Simulation summary

Pd<sub>2</sub>Se<sub>3</sub>, neutral Se<sub>Pd</sub> in a sheet, 20-atom cell by LDA => ionization energy 4.8 eV
Tl<sub>2</sub>TeCl<sub>2</sub>Br<sub>4</sub>(110) slab (C2/m), 11.9 Å film by WC => ionization energy 6.6 eV
RbLiSnCl<sub>6</sub>(11-20) slab (P312), 6.5 Å film by HSE12 => ionization energy 8.7 eV
Cs<sub>2</sub>SnZn<sub>2</sub>Te<sub>4</sub>(010) slab (C2/m), 6.7 Å film by GGA-PBEsol => ionization energy 3.0 eV